Task: estimate the r2SCAN+rVV10 result for Co2Si (Fm-3m) (+2% biaxial strain in the (001) plane).
Answer: net magnetic moment 0.36 μB per atom

Q: What does r2SCAN give for Li2MgCdN2 (R3m) (on the lattice of Li2MgZnN2)?
A: The mean distance to the nearest neighbour is 2.054 Å and the mean distance from the Cd site to its 10 nearest neighbours is 2.361 Å.

Task: estimate the HSE06 result for Ti2NbCN2 (Imm2).
Answer: volume 10.0 Å³ per atom

Task: estimate the PBEsol result for Ta2MoSi6 (C222).
Answer: elastic Debye temperature 587.5 K

Q: What does PBEsol give for K2SeCl4 (I4/mmm)?
A: The lowest optical phonon at the zone centre (negative if imaginary) is 50.27 cm⁻¹, the mean electronic relative permittivity is 3.107, the long-wavelength refractive index (mean over directions) is 1.763 and the birefringence (extraordinary less ordinary index) is -0.330.

Task: estimate the LDA (VWN) result for Li5Zn4 (P-3m1).
Answer: density of states within about 0.2 eV of the Fermi level 0.342 states/eV per atom

Task: estimate the HSE06 result for BeSe2 (C2/m).
Answer: density of states within about 0.2 eV of the Fermi level 0.110 states/eV per atom

Task: estimate the revPBE0 result for FrLuTe2 (P63/mmc).
Answer: calculated band gap 2.78 eV